Calculated properties

PBEsol gives a (001)-oriented surface of Pd-Au-Sn-Bi compound PdAuSn$_{6}$Bi$_{2}$ (space group No. 3) (11.7-Å-thick slab) a vacuum work function of 4.03 eV.
PBE gives the (11-20) surface of GaAl2P3 (space group P3m1) (7.7 Å film) an EA of 4.31 eV.
PET-OMat-S (machine-learned potential) predicts that Ti$_{3}$Co$_{3}$GeSi$_{2}$ (space group No. 189) has a modulus of rigidity (Hill average) of 86.69 GPa, a polycrystalline Young's modulus (Hill) of 222.5 GPa, a single-crystal elastic constant C11 of 273.2 GPa, a single-crystal elastic constant C12 of 104.0 GPa, a single-crystal elastic constant C13 of 134.1 GPa and a single-crystal elastic constant C33 of 248.7 GPa.
PBE predicts that a 2D sheet of vanadium chloride VCl$_{3}$ (remark: doubtful) has an average DOS within approximately ±0.4 eV of the Fermi level of 0.749 states/eV per atom and a spin polarization around the Fermi energy of 100 %.
PBEsol predicts that the point defect Bi$_{\mathrm{Zr}}$ in ordered Zr$_{0.5}$Ti$_{0.5}$H$_{2}$ (space group No. 12) (on 1 of 4 sublattice sites) has a lattice parameter a of 5.536 Å, a length of lattice vector b of 3.196 Å, a c-axis lattice parameter of 5.997 Å, a ⟨d$_{NN}$⟩ (dopant site, 8-fold coordination) of 2.580 Å and a change in average atomic volume of 5.178 %.
LDA gives a film with its surfaces parallel to the (110) planes of mercury telluride HgTe (around 12 angstroms thick, outermost tellurium swapped out for selenium) an EA of 5.06 eV.
PBEsol predicts that zinc-blende Si$_{0.5}$Ge$_{0.5}$ (space group No. 216) has a lattice parameter a of 5.557 Å, a density ρ of 3.898 g/cm3, a mean nearest-neighbour distance of 2.406 Å and an average distance d$_{avg}$ from Ge to the 4 nearest atoms of 2.406 Å.
LDA gives a neutral Ge vacancy (site 5 of 9) in Ge9Si (space group Cm) (30-atom cell, Si-rich) (remark: doubtful) an E$_{f}$ of 2.08 eV.
HSE06 predicts that Al3B5N8 (space group Cm) has a computed bandgap energy of 4.67 eV.
LDA gives the neutral point defect V$_{\mathrm{Mo}}$ (site 4 of 5) in ordered W$_{0.375}$Mo$_{0.625}$N (space group No. 6) (supercell of 32 atoms) an average DOS within approximately ±0.4 eV of the Fermi level of 0.362 states/eV per atom.
HSE06 predicts that the (11$\bar{2}$0) ordered In$_{0.5}$Al$_{0.5}$As$_{0.5}$Sb$_{0.5}$ surface (space group No. 156) (8.6-Å-thick slab) has an EA of 3.60 eV.
r²SCAN gives a neutral Ag vacancy (3-fold site) in Ag5HgSbO6 (space group P-31c) (26-atom cell, from the pure elements) an E$_{f}$ of 1.28 eV.